Computed values

formula & symmetry & case & method & ΔEf [eV per atom] \\
\hline
ZrSnO4 & P2/c, #13 & - & r²SCAN0 & -2.80 \\
Sc2PtSi3 & P21/m & - & r2SCAN & -0.87 \\
Ag3AsSe4 & Pmn2_1, #31 & - & r2SCAN & -0.11 \\
V16NSe15 & Cm, #8 & - & r2SCAN & -1.00 \\
BeCdSn2As4 & I-42m & - & r²SCAN+rVV10 & -0.21 \\
SrPtGe3 & I4mm, #107 & - & r2SCAN & -0.66 \\
CuHg2GaTe4 & I-42m, #121 & - & r2SCAN & -0.26 \\
CaMg2P2 & P-3m1, #164 & - & r2SCAN & -1.15 \\
Sn7TaO16 & C2 & - & r²SCANh & -1.96 \\
Nb3VMo3Ru & Pmmm, #47 & spin polarisation off & r2SCAN & -0.19 \\
Ti4Zn3Al & Pmmm, #47 & - & r2SCAN & -0.31 \\
HgInGaSe4 & I-4, #82 & - & r²SCAN+rVV10 & -0.58 \\
RbHg(NO3)Br2 & P63/mmc & - & r²SCAN+rVV10 & -0.85 \\
Ba3Pd2Bi3 & Cmcm, #63 & - & r²SCAN+rVV10 & -0.89 \\
GdNiIn & P-62m & - & r2SCAN & -0.51 \\
Ca2AlNbO6 & P2_1/c, #14 & - & r2SCAN & -3.30 \\